Calculated properties

Within MEAM (force field), face-centered cubic palladium (-1.5% equibiaxial strain in (111)) is found to have an elastic strain energy of 6.588 meV per atom and an average in-plane stress (σxx + σyy)/2 (tensile > 0) of -5.034 GPa.
HgZnSe2 [Cm] (+1.5% uniaxial strain along [11-20], other dimensions held) was studied in BEEF-vdW, where its elastic strain energy equals 1.101 meV per atom and its σ (uniaxial, tension positive) equals 0.955 GPa.
Within PET-MAD-S 1.6 (machine-learned potential), Ti2Ta5 [#166] (uniaxial [11-20] strain of +2%, laterally clamped) is found to have an elastic strain energy of 4.001 meV per atom and a σ (uniaxial, tension positive) of 3.526 GPa.
MnCo [#221] (uniaxial strain ε = +4.5% along [001]) was studied in MEAM (force field), where its elastic strain energy equals -0.589 meV per atom and its σ (uniaxial, tension positive) equals -0.699 GPa.
SrCu2O2 [#141] (+1.5% equibiaxial strain in (110)) was studied in rigid-ion Morse (force field) (remark: doubtful: it relaxed to a cell whose proportions differ from the given one's by over 8%), where its elastic strain energy equals 2.417 meV per atom and its average in-plane stress (σxx + σyy)/2 (tensile > 0) equals 1.860 GPa.
Within PET-OMat-S (machine-learned potential), Ta2W4Mo [#166] (uniaxial [0001] strain of +2.4%, laterally clamped) is found to have an elastic strain energy of 10.68 meV per atom and a σ (uniaxial, tension positive) of 8.326 GPa.
Within MACE-MPA-0 (machine-learned potential), ordered In0.2Al0.8As0.8Sb0.2 [#160] (ε_biax = +1% in the (0001) plane, all other strains zero) is found to have an elastic strain energy of 2.338 meV per atom and an average in-plane stress (σxx + σyy)/2 (tensile > 0) of 1.421 GPa.
Nb2VNi [#40] (uniaxial strain ε = -0.8% along [010]) was studied in PET-MAD-S 1.6 (machine-learned potential), where its elastic strain energy equals 0.418 meV per atom and its σ (uniaxial, tension positive) equals -1.164 GPa.
Within DFT-PBEsol, ordered Mg0.5Zn0.5Ge0.5Si0.5As2 [#82] (uniaxial strain ε = +1.2% along [110]) is found to have an elastic strain energy of 0.810 meV per atom and a σ (uniaxial, tension positive) of 0.962 GPa.
Within GFN1-xTB (tight binding), CV2 [#164] (uniaxial strain ε = -2.4% along [0001]) is found to have an elastic strain energy of 2.208 meV per atom and a σ (uniaxial, tension positive) of -4.506 GPa.
ordered PbS0.75Te0.25 [#12] (uniaxial [100] strain of +1.5%, laterally clamped) was studied in DFT-PBEsol, where its elastic strain energy equals 1.491 meV per atom and its σ (uniaxial, tension positive) equals 1.210 GPa.
LiMgFeO3 [#44] (uniaxial strain ε = -1.5% along [001]) was studied in rigid-ion Morse (force field), where its elastic strain energy equals 1.527 meV per atom and its σ (uniaxial, tension positive) equals -3.753 GPa.
Within PET-OMAD-S (machine-learned potential), V3Co7 [#12] (+0.5% equibiaxial strain in (100)) is found to have an elastic strain energy of 0.753 meV per atom and an average in-plane stress (σxx + σyy)/2 (tensile > 0) of 2.290 GPa.
Within Stillinger-Weber (force field), ordered Hg0.25Zn0.75S0.25Se0.75 [#8] (-1.2% equibiaxial strain in (001)) is found to have an elastic strain energy of 2.105 meV per atom and an average in-plane stress (σxx + σyy)/2 (tensile > 0) of -1.222 GPa.
NaHg2GaS4 [#121] (+2.25% equibiaxial strain in (001)) was studied in MACE-MPA-0+D3(BJ) (machine-learned potential) (remark: doubtful: it relaxed to a cell whose proportions differ from the given one's by over 8%), where its elastic strain energy equals 2.043 meV per atom and its average in-plane stress (σxx + σyy)/2 (tensile > 0) equals 0.616 GPa.
Within OFR2, alpha-iron (+2% equibiaxial strain in (110)) (remark: doubtful) is found to have an elastic strain energy of 9.286 meV per atom.